GGA-PBEsol run on solute fluorine at the asymmetric Σ75 (3 -4 0)/(2 -11 10) interface between two body-centred cubic molybdenum grains misoriented by 52.2°, lowest-energy structure located, 1.34 solutes per nm² (remark: not checked against measurements) finished: ΔE_seg averaged per solute atom, reference most stable site in bulk Mo (negative = bound) = -3.06 eV